Simulation summary

Interstitial F next to interstitial F in bixbyite In2O3 in Ia-3 (charge -1, spin 1/2, about C1 symmetry, nucleus: In with 6 O at 2.11 to 2.24 Å, 4.64 Å from the atom with the most spin) was studied in HSE06 (remark: the sign means little, as η is near 1), where its e²Qq/h of ¹¹⁵In equals -103 MHz and its asymmetry parameter of the electric-field-gradient (EFG) tensor equals 0.95.
Ga on Zn's site next to a vacancy of In in InGaZnO4 in P2/m (Ga and Zn ordered in rows, charge -1, spin 1/2, on the In site with 6 O at a mean 2.19 Å, about Cs symmetry, nucleus: In with 6 O at 2.10 to 2.27 Å, 2.22 Å from the atom with the most spin, mean of 2 alike) was studied in r2SCAN on HSE06 geometries, where its e²Qq/h of ¹¹⁵In equals 140 MHz and its spin-up minus spin-down electron count in the atom's Voronoi cell equals -0.006 electrons.